Simulation summary

| crystal | symmetry | system | functional | remark | result |
|---|---|---|---|---|---|
| ordered AlP0.5As0.5 | P-6m2 | - | DFT (r2SCAN) | - | a-axis lattice constant 3.667 Å; lattice parameter c 5.843 Å |
| BaSrMn2O5 | P4/mmm | neutral native strontium interstitial, 36-atom simulation cell | DFT (r2SCAN) | not the ground state | largest displacement magnitude among host-lattice atoms 1.153 Å |
| SrPtGa | P-6m2 | - | DFT (PBEsol) | - | mean density of states in a window of roughly ±0.4 eV centred on EF 0.612 states/eV per atom |
| Fe2CoNi2(0001) surface | R-3m | film thickness 10.1 Å | DFT (PBEsol) | - | γ_surf 2.10 J/m2 |
| HfCoGe(001) surface | Pnma | film thickness 14.2 Å | DFT (PBEsol) | - | mean density of states in a window of roughly ±0.2 eV centred on EF 0.863 states/eV per atom |
| Ag3Sn4 | C2/m | - | hybrid DFT (HSE06) | - | mean density of states in a window of roughly ±0.2 eV centred on EF 0.334 states/eV per atom |
| HgZn5S6 | P3m1 | neutral native sulfur interstitial, 48-atom supercell, elemental reference states | N12 | doubtful: it includes the strain energy of another functional's geometry | E_f 2.00 eV |
| Sc3AgAl3Ge2(10-10) surface | P-62m | film thickness 17.5 Å | BLYP | - | mean density of states in a window of roughly ±0.2 eV centred on EF 0.545 states/eV per atom |